trigonal BaRuV2O8 (P-3m1, No. 164) by PBEsol+DMFT → largest lasting moment of a d shell in the paramagnet 1.607 μB, largest instantaneous moment of a d shell 2.015 μB
Pt8Ni (I4/mmm), (100) surface, 8.2 Å film by PBEsol+DMFT → largest lasting moment of a d shell in the paramagnet 0.497 μB, largest instantaneous moment of a d shell 1.064 μB, mass enhancement of the quasiparticles 1.237
fcc iron, substitutional zinc impurity, 1 of 27 replaced by PBEsol+DMFT → largest lasting moment of a d shell in the paramagnet 1.731 μB, largest instantaneous moment of a d shell 2.387 μB
rhombohedral Fe3AlGe (R-3m, No. 166) by PBEsol+DMFT → largest lasting moment of a d shell in the paramagnet 1.096 μB, largest instantaneous moment of a d shell 1.992 μB, mass enhancement of the quasiparticles 2.584
orthorhombic bismuth manganite, (100) surface plane, 8.4-Å-thick slab by PBEsol+DMFT → largest lasting moment of a d shell in the paramagnet 3.916 μB, largest instantaneous moment of a d shell 3.995 μB
monoclinic YFeF6 (C2/m, No. 12), (100) surface plane, 7.9-Å-thick slab by PBEsol+DMFT → largest lasting moment of a d shell in the paramagnet 4.837 μB, largest instantaneous moment of a d shell 4.852 μB
cubic Hf3ZrTi4Mn4Ru4 (P-43m, No. 215) by PBEsol+DMFT → largest lasting moment of a d shell in the paramagnet 0.533 μB, largest instantaneous moment of a d shell 1.948 μB, mass enhancement of the quasiparticles 1.374
rhombohedral LaFe2Si (R3m, No. 160), (11-20) surface plane, 5.9-Å-thick slab by PBEsol+DMFT → largest lasting moment of a d shell in the paramagnet 1.675 μB, largest instantaneous moment of a d shell 2.278 μB, mass enhancement of the quasiparticles 2.792
Ni5InP (P4/mmm) by PBEsol+DMFT → largest lasting moment of a d shell in the paramagnet 0.047 μB, largest instantaneous moment of a d shell 0.985 μB
Pd2Si (P-62m), Mn substituting for Si (site 1 of 2), 16.7% Mn by PBEsol+DMFT → largest lasting moment of a d shell in the paramagnet 4.227 μB, largest instantaneous moment of a d shell 4.290 μB
CrSCl (Pmmn), neutral Cu interstitial, 24-atom cell by PBEsol+DMFT → largest lasting moment of a d shell in the paramagnet 3.251 μB, largest instantaneous moment of a d shell 3.437 μB
LaFeIrSi2 (I-4m2), (100) surface, 8.1 Å film by PBEsol+DMFT → largest lasting moment of a d shell in the paramagnet 1.840 μB, largest instantaneous moment of a d shell 2.268 μB, mass enhancement of the quasiparticles 3.127
tetragonal PtNi5Se8 (I-4m2, No. 119) by PBEsol+DMFT → largest lasting moment of a d shell in the paramagnet 0.120 μB, largest instantaneous moment of a d shell 1.086 μB
rhombohedral CoPt3 (R-3m, No. 166) by PBEsol+DMFT → largest lasting moment of a d shell in the paramagnet 1.481 μB, largest instantaneous moment of a d shell 1.870 μB, mass enhancement of the quasiparticles 2.494
rhombohedral IrCo3Ni (R3m, No. 160) by PBEsol+DMFT → largest lasting moment of a d shell in the paramagnet 0.910 μB, largest instantaneous moment of a d shell 1.653 μB, mass enhancement of the quasiparticles 2.129
cubic MnCo2Ge (Fm-3m, No. 225), tin incorporated on the germanium sublattice, 1 of 8 replaced by PBEsol+DMFT → largest lasting moment of a d shell in the paramagnet 3.438 μB, largest instantaneous moment of a d shell 3.611 μB
SrMn2Sb2 (P-3m1), S substituting for Sb, 1 in 12 by PBEsol+DMFT → largest lasting moment of a d shell in the paramagnet 4.748 μB, largest instantaneous moment of a d shell 4.776 μB
rhombohedral Mg2VIn3S8 (R-3m, No. 166), neutral vanadium self-interstitial, supercell of 28 atoms by PBEsol+DMFT → largest lasting moment of a d shell in the paramagnet 2.848 μB, largest instantaneous moment of a d shell 3.011 μB
FeAl6 (Cmcm), Ga substituting for Fe, 1 in 4 by PBEsol+DMFT → largest lasting moment of a d shell in the paramagnet 0.210 μB, largest instantaneous moment of a d shell 1.652 μB
orthorhombic VAsTe (Immm, No. 71) by PBEsol+DMFT → largest lasting moment of a d shell in the paramagnet 0.860 μB, largest instantaneous moment of a d shell 2.054 μB, mass enhancement of the quasiparticles 1.907
MnCo2 (Cmcm), (001) surface, 3.9 Å film by PBEsol+DMFT → largest lasting moment of a d shell in the paramagnet 2.320 μB, largest instantaneous moment of a d shell 2.926 μB
orthorhombic scandium(III) sulfide (Fddd, No. 70), niobium incorporated on the scandium sublattice (site 1 of 2), 1 of 16 replaced by PBEsol+DMFT → largest lasting moment of a d shell in the paramagnet 1.452 μB, largest instantaneous moment of a d shell 2.040 μB
cubic Cr4SnS8 (F-43m, No. 216), (001) surface plane, 15.0-Å-thick slab by PBEsol+DMFT → largest lasting moment of a d shell in the paramagnet 3.103 μB, largest instantaneous moment of a d shell 3.328 μB
tetragonal Mn2FeSi (I4/mmm, No. 139), neutral vacant silicon site, supercell of 32 atoms by PBEsol+DMFT → largest lasting moment of a d shell in the paramagnet 3.103 μB, largest instantaneous moment of a d shell 3.366 μB